{"compound": "Zn2Fr2Te3", "space_group": "C2/m", "system": "(010) surface plane, film 6.7 angstroms in thickness", "method": "mBEEF", "remark": "doubtful: the cell's symmetry or starting geometry may have kept it from a lower structure", "VBM depth below vacuum [eV]": 4.29}
{"compound": "MgCa4TeS4", "space_group": "Immm", "method": "SevenNet-0 (machine-learned potential)", "B0 [GPa]": 51}
{"compound": "RhCu2Se4", "space_group": "P2/m", "system": "neutral V(Se) center (next to 2 Cu, 1 Rh and 1 Se), 28 atoms per supercell, pure elements as reference", "method": "PBEsol", "E_f [eV]": 2.25}
{"compound": "Al5Ti", "space_group": "C2/m", "system": "(010) surface plane, film 12.8 angstroms in thickness", "method": "v2-sregTM", "theoretical bandgap [eV]": 0.00}
{"compound": "Ca3PBr3", "space_group": "Pm-3m", "system": "Cu(Ca) center, 4.76% Cu doping", "method": "r2SCAN", "net spin magnetization integrated over the cell [μB]": 1}
{"compound": "Pb6Ba2Se5S3", "space_group": "I4/mmm", "method": "SevenNet-0 (machine-learned potential)", "remark": "doubtful: the cell and its end members may not have kept one structure", "alloy formation enthalpy from the P4/mmm parent compounds BaPb3S4 and BaPb3Se4 [meV/atom]": 10.13}
{"compound": "Sc2Rh4ZnSn", "space_group": "R-3m", "system": "(10-10) surface, 3.8 Å film", "method": "PBEsol", "work function Φ [eV]": 3.95}
{"compound": "Ga2SeTe2", "space_group": "Cm", "system": "Sb(Te) center, 1 of 14 replaced", "method": "SOGGA", "energy of substitution [eV]": 1.01}
{"compound": "AgYS2", "system": "(001) slab, ~12 Å thick, indexed on the ordered crystal's axes", "method": "HISS", "theoretical bandgap [eV]": 3.20}
{"compound": "Zn2AuMn", "space_group": "I-4m2", "system": "neutral Zn(Mn) center, 32 atoms per supercell, pure elements as reference", "method": "PET-OMat-S (machine-learned potential)", "E_f [eV]": -0.10}
{"compound": "SnKFBr2", "space_group": "P21/m", "system": "neutral F(i) center, 30 atoms per supercell, pure elements as reference", "method": "rVV10", "E_f [eV]": -1.46}
{"compound": "CuGaSiSe4", "space_group": "I-4", "system": "Zn substituting for Ga, 1 in 5", "method": "r2SCAN+SOC", "energy of substitution [eV]": 0.57}
{"compound": "Cu2AuLa2", "space_group": "P4/mbm", "system": "neutral Cu(i) center, 30-atom simulation cell", "method": "PBEsol", "mean density of states in a window of roughly ±0.4 eV centred on EF [states/eV per atom]": 0.736}
{"compound": "Al3C", "space_group": "R-3m", "system": "Ga(Al) center (12-fold site), 1 of 21 replaced", "method": "r2SCAN", "mean density of states in a window of roughly ±0.4 eV centred on EF [states/eV per atom]": 0.226}
{"compound": "MnK2GeF6", "space_group": "R-3", "system": "Al(Ge) center, 1 of 4 replaced", "method": "r2SCAN+rVV10", "remark": "doubtful: it includes the strain energy of another functional's geometry", "energy of substitution [eV]": -3.26}
{"compound": "NbPt2", "system": "(110) film, about 10 Å thick", "method": "GAM", "work function Φ [eV]": 4.69}